| formula | symmetry | case | theory | remark | result |
|---|---|---|---|---|---|
| amorphous HfO2 with 6.7 OH nm⁻² after the reaction O-H* + MoO2Cl2 → O-MoO2Cl* + HCl | - | H2 adsorbed, 1.19 nm² cell | r²SCAN+rVV10 | one patch of a glass that a learned potential made | shortest distance from the molecule's H to the surface's Hf 3.17 angstrom; adsorbate net charge from Bader analysis 0.00 e |
| tetragonal P42/nmc Hf0.5Zr0.5O2 with Ti substituting 6.25% of the cations | - | clamped to the polar phase's (001) plane at -1% biaxial strain, in its own lowest orientation, one quasi-random Hf15Zr15Ti2O64 cell | DFT (PBEsol) | the same calculation in r2SCAN+rVV10 missed its lab check; the tetragonal cell has distorted in this method | energy referenced to the polar Pca21 film 39.3 meV per formula unit |
| Si0.5Ge0.5(100)-(2×1), with one H on each dimer atom | - | etch step (*Ge)2GeF2 + HF(g) → (*Ge)GeF3 + *GeH (HF breaking the Ge-Ge back bond; once the site has reacted with 1 HF), 1.22 nm² cell | transition-state theory on ωB97M-V//r²SCAN+rVV10 | r2SCAN+rVV10 missed its lab check on barriers; one random arrangement of the alloy | log10 of the reaction rate per free site (s⁻¹) from the gas at 1 Torr and 25 °C -24.0; log10 of the reaction rate per free site (s⁻¹) from the gas at 1 Torr and 250 °C -12.4; log10 of the reaction rate per free site (s⁻¹) from the gas at 1 Torr and 600 °C -6.1; log10 of the rate constant (s⁻¹) from the adsorbed state at 25 °C -21.0; log10 of the rate constant (s⁻¹) from the adsorbed state at 250 °C -6.6; log10 of the rate constant (s⁻¹) from the adsorbed state at 600 °C 1.1 |
| amorphous Al2O3 on single-layer MoS2 | - | O atom (bonded to 1 S at 1.53 Å and 1 Al at 1.87 Å with an angle of 149°; 0.0 Å from the defect's centre; 0.2 Å into the amorphous Al2O3 from the interface) at an O dangling bond (backed by one Al) (charge +1; 0.2 Å into the amorphous Al2O3 from the interface) in a stack | r²SCAN ΔSCF on HSE06+D3(BJ) geometries | atoms' shifts narrowly missed their lab check; one small model of the interface; atoms move off their sites | XPS binding-energy shift of O 1s from the same atom's defect-free value 0.86 eV |
| Si(100)-(2×1), with one H on each dimer atom | - | reaction Si-H* + AlMe2(OiPr) → Si-Me* + AlHMe(OiPr) (ligand's swap with surface hydrogen), 1.18 nm² cell | RPBE//r²SCAN+rVV10 | not checked against measurements | intrinsic activation energy (adsorbed state to transition state) 1.26 eV; ΔETS (vs. separated reactants) 1.66 eV; reverse barrier height measured from the adsorbed product state 1.26 eV; overall barrier height including desorption, max(Ej − Ei) over all states i and later states j 1.66 eV |
| ytterbium-doped Hf0.5Zr0.5O2 in the polar Pca2_1 phase, Yb on 12.5% of cation sites with compensating V_O on 3.12% of O sites | - | stress-free, one quasi-random Hf14Zr14Yb4O62 cell, single domain, axis 1 the long one and 3 along the polarization as counted from fluorite | HSE06 hybrid DFT | not checked against measurements | 31 component of the piezoelectric strain tensor d 1.5 pm/V; 32 component of the piezoelectric strain tensor d -2.9 pm/V; 15 component of the piezoelectric strain tensor d 3.2 pm/V; 24 component of the piezoelectric strain tensor d 8.9 pm/V |
| antipolar Pbca phase of HfO2 with 12.5% of the cations replaced by Y, another 6.25% by Ge and 3.12% of the O atoms removed for charge compensation | - | stress-free, one quasi-random Hf26Y4Ge2O62 cell | r²SCAN+rVV10 | - | effective coordination number of O 3.2; mean bond length of oxygen atoms 2.106 angstrom |
| amorphous SiO2 with 4.1 OH per nm² | - | WCl5 adsorbed on a full inhibitor layer of (dimethylamino)trimethylsilane (bound by SiMe3(NMe2) + H* → SiC3H9* + C2H7N; 2.8 per nm²), 1.45 nm² cell, gas at 10 Pa | transition-state theory on r²SCAN+rVV10 | not checked against measurements; one patch of a glass that a learned potential made; the slab has a lower form; with estimated vibrations | base-10 logarithm of the equilibrium fractional coverage of the intact adsorbate at 400 °C, without reactions -9.5 |
| otherwise H-covered Si(001)-2×1, with one As atom in the nearest like top site that isn't bonded to the site | - | reaction Cl* + H* → HCl(g) (recombinative desorption) at the two atoms of one dimer (Si-Cl and Si-H), no H on As, 2.36 nm² cell | transition-state theory on r²SCAN+rVV10 | this method missed its lab check on barriers; the products lie above the transition state; the saddle may be that of another motion | log10 of k in 1/s for the activated step at a temperature of 400 °C -6.3; log10 of k in 1/s for the activated step at a temperature of 600 °C -1.4; log10 of k in 1/s for the activated step at a temperature of 800 °C 1.6; log10 of k in 1/s for the activated step at a temperature of 1000 °C 3.7 |
| NiAl | #221 | free-standing (100) slab, 0.72 nm thick,, 5 atomic layers, both faces Al-terminated | r2SCAN meta-GGA | a slightly lower magnetic state may exist | density of states at the Fermi level 0.593 states/(eV atom) |
| two-atom system of uncharged Nb and Mo in free space | - | lowest electronic state found, spin-unrestricted | scalar-relativistic ωB97M-V | unlike r2SCAN's | N↑ − N↓ at 0.4 Å separation 3 |
| amorphous In-Ga-Zn oxide (In:Ga:Zn = 1:3:6) | - | Zn atom (bonded to 4 O; 3.76 Å from the defect) at an O vacancy holding two H (charge +2; as one H on metal and a hydroxyl; the missing O was bonded to 1 In, 1 Ga and 2 Zn; nearest metals Ga at 1.9 Å, Zn at 2.0 Å, Zn at 2.2 Å, In at 3.1 Å and Ga at 3.5 Å) | r2SCAN meta-GGA | such values missed their lab check; a learned potential made the glass | ⁶⁷Zn C_Q -17.0 MHz; EFG tensor asymmetry 0.58 |
| gaseous GaCl3(AsH3) | - | name: (arsine)trichlorogallium | CCSD(T)//ωB97X-D3(BJ) | not checked against measurements; DFT may falsely share the charge between the ion's pieces | adiabatic ionization potential (cation consists of loosely bound fragments) 9.69 eV |
| SiH3(NMe2) adsorbed on bare Cu(100) | - | coverage 0.99 per nm², intact | r²SCAN+rVV10 | this method missed its lab check | electronic adsorption energy ΔE_ads, exothermic negative -1.50 eV |
| HF attack on SiF3-H with Si–H cleavage in water | - | 3 further explicit waters, etchant at 1 mol/L, associative path | ωB97M-V/C-PCM//B3LYP-D4 | this method missed its lab check | Δ‡G at 25 °C (greatest increase from the reactants or any preceding local minimum) 60.7 kJ mol⁻¹; log10(k_Eyring/s⁻¹) per bond at 25 °C with 1 mol/L etchant 2.2 |
| an isolated pair of neutral Li and Fe atoms | - | lowest electronic state found, the interaction energy over the bare nuclei's repulsion | scalar-relativistic r²SCAN | not checked against measurements | screening function at an interatomic distance of 0.3 Å 0.188; screening function at an interatomic distance of 0.35 Å 0.149; screening function at an interatomic distance of 0.4 Å 0.119; screening function at an interatomic distance of 0.45 Å 0.0971; screening function at an interatomic distance of 0.5 Å 0.0804; screening function at an interatomic distance of 0.6 Å 0.0560 |
| H-adsorbed Pd(111) (θ = 22.9 H/nm², initially adsorbate-free surface) | - | 0.79 nm² cell | r²SCAN+rVV10 | its electronic state is in doubt; r2SCAN+rVV10's magnetism here may be an artefact | mean Bader charge before modification of surface Pd bonded to 1 H of the added atoms 0.02 e; post-modification mean Bader charge of surface Pd bound to 1 added H 0.00 e; initial mean bond distance to back-bonded Pd neighbors, intact bonds, for surface Pd that takes up 1 added H 2.750 angstrom; dbb(Pd–Pd), mean over intact back bonds, after modification, surface Pd bonded to 1 added H 2.780 angstrom |
| low-density a-InGaZnO4 (ρ = 4.75 g/cm³) | - | O atom (bonded to 2 In and 1 Ga; 3.94 Å from the defect) at an O vacancy (charge 0; the missing O was bonded to 3 In; nearest metals In at 1.9 Å, In at 2.0 Å, In at 3.0 Å, Zn at 3.3 Å and In at 3.6 Å) | LAK on r²SCAN geometries | such values missed their lab check; a learned potential made the glass | nuclear quadrupole coupling constant C_Q of ¹⁷O 3.94 MHz |
| CuAl2 | #140 | manganese dopant on a copper site (Mn_Cu) | PBEsol on r²SCAN geometries | not checked against measurements | Mn impurity formation energy, referenced to bulk Mn and bulk Cu 0.39 eV |
| SiBr2(ads) → SiBr(ads) + Br(ads) on hexagonal MoSi2(10-11) (Si termination) | - | - | RPBE//rev-vdW-DF2 | not checked against measurements; the surface itself rearranges | energy change of the surface reaction, each species adsorbed on its own -0.50 eV |
| gaseous GaH2(NiPr2)⁻ | - | doublet, anion of: (diisopropylamido)dihydridogallium | ωB97X-D3(BJ) | the ion is at best metastable | Ga–H distance (center to ligand) 1.621 angstrom; r(Ga-N) 1.934 angstrom; H–Ga–H valence angle 115 °; smallest H–Ga–N bond angle 106 °; widest angle at gallium between Ga–H and Ga–N bonds 109 ° |
| bare Ir(111) | - | reaction BuSH → SBu* + H* (by S-H scission; BuSH = butanethiol), 1.02 nm² cell, gas at 10 Pa | transition-state theory on optB88-vdW//r²SCAN+rVV10 | r2SCAN+rVV10 missed its lab check on sticking probabilities | Arrhenius activation energy referenced to the adsorbed state at 250 °C 0.16 eV; base-10 logarithm of the unimolecular rate constant from the adsorbed state in s⁻¹ at 250 °C 11.4; log10(k_rev/s⁻¹) at 250 °C 4.4; log10 of the reaction probability per impingement at T = 250 °C 0.0 |
| MoON adsorbed on Mo/N-terminated β-Mo2N(001) | - | - | RPBE//rev-vdW-DF2 | the same calculation in rev-vdW-DF2 missed its lab check | formation energy relative to Mo(s), NH3(g), H2O(g) and H2(g) 0.40 eV |
| single Ir adatom on clean α-Al2O3(0001) | - | unreacted with the surface | rev-vdW-DF2 | the same calculation in r2SCAN+rVV10 missed its lab check | energy gain on adsorption of an isolated atom, E(slab) + E(free atom) − E(adatom/slab) 2.34 eV |